Computed values

Ni2AgZn (space group P4/mmm) was studied in DFT-HSE06, where its θD from elastic constants equals 344.5 K.

Within DFT-PBEsol, CGaMo₂ (space group P6̄m2) is found to have a θD from elastic constants of 539.2 K.

AgCu₅Pt₄ (space group Pmmm) was studied in DFT-PBEsol, where its θD from elastic constants equals 296.1 K.

Within PET-MAD-S 1.6 (machine-learned potential), As₃Sc₄Te (space group Cmmm) is found to have a θD from elastic constants of 388.8 K.